| compound | symmetry | system | functional | workfunction [eV] |
|---|---|---|---|---|
| Mo3B2 | P4/mbm | (111) surface | DFT-r2SCAN | 4.78 |
| ruthenium dinitride (RuN2) | #58 | (101) surface plane | DFT-r2SCAN | 3.90 |
| NiGaSn | #216 | (100) surface plane, NSP calculation | DFT-r2SCAN | 4.34 |
| NaTl-type LiZn | #227 | (111) surface plane | DFT-r2SCAN | 2.88 |
| RuPdAl2 | P4/mmm | (110) surface | DFT-r2SCAN | 4.83 |
| Ti10GeSb6 | #162 | (11-20) surface plane | DFT-r2SCAN | 4.29 |
| LiNi4Al3 | #123 | (110) surface plane, NSP calculation | DFT-r2SCAN | 4.47 |
| K4Nb3O10 | #139 | (001) surface plane | DFT-r2SCAN | 4.38 |
| WMo | #65 | (112) surface plane | DFT-PBEsol | 4.43 |
| ScCu6Si2 | #123 | (112) surface plane | DFT-r2SCAN | 4.67 |
| CeRu2CP | #63 | (112) surface plane | r²SCAN+rVV10 | 3.77 |
| Pt3Ge | I4/mcm | (101) surface | DFT-r2SCAN | 5.32 |
| BaPtSi3 | #107 | (100) surface plane | DFT-r2SCAN | 3.55 |
| Ti2ReOs | Fm-3m | (211) surface | r²SCAN+rVV10 | 4.17 |
| CaAg2Bi2 | #63 | (041) surface plane | DFT-r2SCAN | 4.04 |
| Ta2Cu | #139 | (102) surface plane | DFT-r2SCAN | 4.23 |
| HfPdGa2 | Pnma | (110) surface | DFT-r2SCAN | 4.26 |
| Zr4Al3 | #191 | (10-12) surface plane | DFT-r2SCAN | 3.93 |
| Th3RuTe2 | C2/m | (021) surface | r²SCAN+rVV10 | 3.49 |
| CaHg2 | P6/mmm | (10-11) surface | r²SCAN+rVV10 | 3.38 |
| TaZn2Al | #123 | (110) surface plane | DFT-r2SCAN | 4.27 |
| CeNiGe | #194 | (10-12) surface plane | DFT-r2SCAN | 3.24 |
| Y2Pd4Zn3 | #64 | (101) surface plane | DFT-r2SCAN | 4.13 |
| La4N3 | #12 | (201) surface plane | r²SCAN+rVV10 | 2.46 |
| LiCu2As2 | #12 | (001) surface plane | DFT-r2SCAN | 4.47 |
| C15 SrPt2 | - | (100) surface plane | DFT-r2SCAN | 3.02 |
| La3RuGe3 | C2/m | (20-1) surface | DFT-r2SCAN | 2.25 |
| EuIn2 | #194 | (20-23) surface plane | DFT-r2SCAN | 3.50 |
| Ti2Mn4Al3 | #164 | (01-12) surface plane | DFT-r2SCAN | 3.71 |
| L12 HfAl3 | Pm-3m | (221) surface | DFT-r2SCAN | 4.21 |
| Ta2Ni7 | #12 | (40-3) surface plane, NSP calculation | DFT-r2SCAN | 4.57 |
| TaIrSi | #62 | (210) surface plane | DFT-r2SCAN | 4.74 |